DFT results

PBEsol ΔSCF on r2SCAN+rVV10 geometries run on OH-terminated amorphous SiO₂ (4.1 OH nm⁻²), Cl atom (in ClH2OSi; bonded to Si; accepting an H bond from O) of the adsorbed product of the step O-SiHCl2* + H2O → O-SiHCl(OH)* + HCl (earlier: SiHCl3 binds at O-H and loses Cl as HCl), at a coverage of 0.69/nm² (remark: not checked against measurements; one small patch, and a learned potential made the glass; the surface is metastable, as it has a lower form; the product may have lower forms) finished: ΔBE(Cl 2p3/2) vs. Cl bonded to Si in SiHCl₃(g) = -0.66 eV
RPBE ΔSCF on r2SCAN+rVV10 geometries run on bare Cu(111), Cl atom (in CH3Cl2Si; bonded to Si) of reacted SiMeCl3 (split into CH3Cl2Si (on Cu) and Cl (on Cu)), coverage 1.14 per nm² (remark: not checked against measurements; other products may be lower) finished: core-level Cl 2p3/2 binding-energy shift (relative to Cl bonded to Si in gaseous SiMeCl3, after adding the adsorbate-free surface's work function) = -2.67 eV
RPBE ΔSCF on r2SCAN+rVV10 geometries run on bare C54-TiSi2(001), Cl atom (bonded to Ti of the surface) of reacted MoO2Cl2 (split into ClMoO2 (on Si and Ti) and Cl (on Ti)), coverage 0.64 per nm² (remark: not checked against measurements; the thin slab distorts; the surface is metastable, as it has a lower form; other products may be lower) finished: Cl 2p3/2 XPS chemical shift referenced to Cl bonded to Mo in the free MoO₂Cl₂ molecule after addition of the adsorbate-free surface's work function = -4.67 eV
PBEsol ΔSCF on r2SCAN+rVV10 geometries run on adsorbate-free Co (0001) facet, Cl atom (bonded to 3 Co of the surface; one of 2 alike) of the adsorbed product of the step MoCl4* → MoCl3* + Cl* (earlier: MoCl5 dissociates at its bond to Cl), at a coverage of 1.19/nm² (remark: not checked against measurements; the product may have lower forms) finished: Cl 2p3/2 XPS chemical shift referenced to Cl bonded to H in the free HCl molecule after addition of the adsorbate-free surface's work function = -3.63 eV
HSE06 ΔSCF on r2SCAN+rVV10 geometries run on bare (0001)-oriented β-Si₃N₄ surface, Cl atom (bonded to Si of the surface) of reacted SiMe3Cl (split into C3H8Si (on N and Si), H (on N) and Cl (on Si)), at a coverage of 0.67/nm² (remark: not checked against measurements; the surface is metastable, as it has a lower form; other products may be lower) finished: Cl 2p3/2 binding energy shift relative to Cl bonded to Si in gas-phase trimethylchlorosilane = -0.56 eV
r2SCAN ΔSCF on r2SCAN+rVV10 geometries run on clean RuAl(110), Cl atom (bonded to Mo, and to 2 Ru of the surface; one of 2 alike) of intact adsorbed MoOCl4, at a coverage of 1.00/nm² (remark: not checked against measurements; at best metastable, as a reacted form is lower) finished: Cl 2p3/2 XPS chemical shift referenced to Cl bonded to Mo in the free MoOCl₄ molecule after addition of the adsorbate-free surface's work function = -2.22 eV, initial-state part of BE(Cl 2p3/2) + Φ(adsorbate-free surface) − BE(2p3/2 of Mo-bonded Cl in MoOCl₄ gas) = 0.30 eV, final-state term of ΔBE(Cl 2p3/2) vs. Cl bonded to Mo in gas-phase MoOCl₄, after adding the work function Φ of the adsorbate-free surface = -2.52 eV
PBEsol ΔSCF on r2SCAN+rVV10 geometries run on clean α-Al₂O₃(0001) surface, Cl atom (in Cl2Hf; bonded to Hf, and to Al of the surface; one of 2 alike) of the adsorbed product of the step HfCl3* → HfCl2* + Cl* (earlier: HfCl4 dissociates at its bond to Cl), at a coverage of 0.73/nm² (remark: not checked against measurements; the product may have lower forms) finished: ΔBE(Cl 2p3/2) vs. Cl bonded to Hf in HfCl₄(g) = -1.00 eV
r2SCAN ΔSCF on r2SCAN+rVV10 geometries run on (NH₂ + H)/Si(100)-(2×1) (one pair per dimer, all NH₂ on one side of the row), Cl atom (in Cl2MoO; bonded to Mo; one of 2 alike) of reacted MoO2Cl2 (split into Cl2MoO (on N) and O (on Si)), at a coverage of 0.85/nm² (remark: not checked against measurements; other products may be lower) finished: ΔBE(Cl 2p3/2) vs. Cl bonded to Mo in MoO₂Cl₂(g) = -4.89 eV, initial-state component of the Cl 2p3/2 binding energy shift with respect to Cl bound to Mo in gaseous MoO₂Cl₂ = -3.29 eV, screening term in ΔEB(Cl 2p3/2) relative to Mo-bound Cl in MoO₂Cl₂(g) = -1.60 eV